Computed values

[r²SCAN] tetragonal CoFe7N2 (space group I4/mmm, no. 139): density = 7.343 g/cm³, mean distance to the nearest neighbour = 2.034 Å, lattice constant c = 7.401 Å, mean distance from the Co site to its 2 nearest neighbours = 1.837 Å